Formula; Space group; System; Functional; Remark; Result
Ag4 Pd1 Sr1; No. 187; -; HSE; -; D(E) averaged from about 0.4 eV below to about 0.4 eV above E_F 0.246 states/eV per atom
D03 Mn3Si; -; Rh(Si), 12.5% Rh doping; r²SCAN+rVV10; doubtful: the cells may be in different spin or electronic states, so their differences needn't come from the stated change; "D(E) averaged from about 0.4 eV below to about 0.4 eV above E_F 0.641 states/eV per atom; electron spin polarization in an energy window around E_F -21.05 %; total spin magnetic moment of the cell 71 Bohr magnetons; highest spin moment of any atom 3.345 Bohr magnetons"
As4 P1 Se3 Y8; No. 166; neutral V(As) (site 2 of 2), periodic cell with 32 atoms; GGA-PBEsol; -; D(E) averaged from about 0.4 eV below to about 0.4 eV above E_F 0.329 states/eV per atom
ZrTi2NiSi4; Pm; -; r²SCAN; doubtful: the average over energy may be far from the value at the Fermi level itself, and can even change the other way; D(E) averaged from about 0.4 eV below to about 0.4 eV above E_F 0.545 states/eV per atom
NbPtS2TeSe; P1; -; HSE06+D3(BJ); -; D(E) averaged from about 0.4 eV below to about 0.4 eV above E_F 0.362 states/eV per atom
Gd1 Os2 Si2; No. 139; Ru(Os), on 1 of 10 sublattice sites; GGA-PBEsol; -; "D(E) averaged from about 0.4 eV below to about 0.4 eV above E_F 0.596 states/eV per atom; electron spin polarization in an energy window around E_F -8.06 %; total spin magnetic moment of the cell 35.28 Bohr magnetons; highest spin moment of any atom 7.009 Bohr magnetons"
cubic perovskite BaMoO3; -; -; r²SCAN+D3(BJ); -; D(E) averaged from about 0.4 eV below to about 0.4 eV above E_F 0.379 states/eV per atom
211 MAX phase V2AlC; -; -; DFT-LDA; -; D(E) averaged from about 0.4 eV below to about 0.4 eV above E_F 0.559 states/eV per atom
C5 F1 Ti6; No. 12; neutral V(Ti) (site 1 of 2), periodic cell with 36 atoms; DFT-LDA; -; D(E) averaged from about 0.4 eV below to about 0.4 eV above E_F 0.272 states/eV per atom
Al2 N6 Nb1 W3; No. 1; neutral C(i), periodic cell with 36 atoms; r²SCAN+SOC; -; D(E) averaged from about 0.4 eV below to about 0.4 eV above E_F 0.260 states/eV per atom
Ga1 Rh7; No. 225; Sn(Ga), on 1 of 4 sublattice sites; HSE; -; D(E) averaged from about 0.4 eV below to about 0.4 eV above E_F 0.664 states/eV per atom
Al3 Co1 Ru2; No. 129; neutral C(i), periodic cell with 24 atoms; HSE; -; D(E) averaged from about 0.4 eV below to about 0.4 eV above E_F 0.218 states/eV per atom
Nb9 Ta2; No. 12; neutral V(Nb) (site 4 of 5), periodic cell with 33 atoms; r²SCAN+rVV10; -; D(E) averaged from about 0.4 eV below to about 0.4 eV above E_F 1.286 states/eV per atom
Cr1 Pt4; No. 12; Au(Pt) (site 1 of 2), on 1 of 24 sublattice sites; r²SCAN; -; "D(E) averaged from about 0.4 eV below to about 0.4 eV above E_F 1.086 states/eV per atom; electron spin polarization in an energy window around E_F 0.30 %; total spin magnetic moment of the cell 0.424 Bohr magnetons; highest spin moment of any atom 3.208 Bohr magnetons"
Cu1 Pt4 Rh1 Ti6; No. 139; -; GGA-PBEsol; -; "D(E) averaged from about 0.4 eV below to about 0.4 eV above E_F 1.015 states/eV per atom; shear modulus (VRH average) 77.67 GPa; E_VRH 206.6 GPa; maximum zone-centre vibrational frequency of the computational cell 309.1 cm^-1; mixing energy relative to Ti3RhPt2 and Ti3CuPt2 in the P4/mmm structure -8.458 meV/atom; ν_H 0.330"
Ca3 La1 Sr2 Te6; No. 12; Ba(Sr), on 1 of 6 sublattice sites; vdW-DF2; -; D(E) averaged from about 0.4 eV below to about 0.4 eV above E_F 0.483 states/eV per atom
Ba2 Mg1 Pd4 Sb3; No. 115; neutral Sb(Pd) (site 1 of 3), periodic cell with 40 atoms; HSEsol; -; D(E) averaged from about 0.4 eV below to about 0.4 eV above E_F 0.337 states/eV per atom
La1 Ni4 Zn8; No. 12; -; r²SCAN; -; D(E) averaged from about 0.4 eV below to about 0.4 eV above E_F 0.538 states/eV per atom
Au3 Ba2 Mg1 Zn4; No. 115; -; r²SCAN; -; D(E) averaged from about 0.4 eV below to about 0.4 eV above E_F 0.515 states/eV per atom
Nb2Pt3S6Se4; P3m1; -; r²SCAN+rVV10; -; D(E) averaged from about 0.4 eV below to about 0.4 eV above E_F 0.283 states/eV per atom
Cr1 Hf1 P1; No. 62; -; GGA-PBEsol; -; "D(E) averaged from about 0.4 eV below to about 0.4 eV above E_F 0.849 states/eV per atom; electron spin polarization in an energy window around E_F 32.10 %; highest spin moment of any atom 0.862 Bohr magnetons"
A15 Ta3Au; -; Nb(Au), 25% Nb doping; r²SCAN; -; D(E) averaged from about 0.4 eV below to about 0.4 eV above E_F 0.806 states/eV per atom
RuCu8Al3; P3m1; neutral Al-on-Cu antisite (site 2 of 8), 36-atom cell; r²SCAN; -; D(E) averaged from about 0.4 eV below to about 0.4 eV above E_F 0.371 states/eV per atom
Au1 Ga1 Sn1 Zr1; No. 47; neutral Ga(Au), periodic cell with 32 atoms; GGA-PBEsol; -; D(E) averaged from about 0.4 eV below to about 0.4 eV above E_F 0.422 states/eV per atom